DFT results

According to PBEsol, LiMn₂O₃ (space group C2/c) (+1% equibiaxial strain in (100)) (remark: not the ground state) has a total magnetic moment per atom of 1.33 μB/atom. At the LDA level, CaCuV₄O₁₂ (space group P1̄) (+0.75% equibiaxial strain in (001)) shows a total magnetic moment per atom of 0.00 μB/atom. At the r2SCAN level, NaNiNO4 (space group Pnma) shows a total magnetic moment per atom of 0.29 μB/atom. According to PW91, Cu₂Mn₂AsPb (space group P4mm) has a total magnetic moment per atom of 1.33 μB/atom. According to r2SCAN, MnBi₂VO₆ (space group C2/c) has a total magnetic moment per atom of 0.60 μB/atom. According to rSCAN, Mn3Co3Sn2 (space group P-4m2) (-2.4% biaxial strain in the (001) plane, other dimensions held) has a total magnetic moment per atom of 1.78 μB/atom. According to r2SCAN, Ti₃Ag (space group Pm3̄m) (-1% equibiaxial strain in (001)) has a total magnetic moment per atom of 0.00 μB/atom. According to r2SCAN0, HfVO₄ (space group P4̄m2) has a total magnetic moment per atom of 0.17 μB/atom. At the PBE level, Ag₂CdMnCl₆ (space group R3) shows a total magnetic moment per atom of 0.50 μB/atom. Measurements on unstrained AlNi3 (Pm-3m) find a saturation moment per atom of 0.0563 μB (magnetization measurement). According to PBEsol, γ′-AlNi₃ (lattice fixed to that of MnNi₃) has a total magnetic moment per atom of 0.17 μB/atom. At the LDA (VWN) level, CoPd₂Ni (space group P4/mmm) shows a total magnetic moment per atom of 0.83 μB/atom. According to LDA+U, a 2D sheet of MnI₂ has a total magnetic moment per atom of 1.67 μB/atom.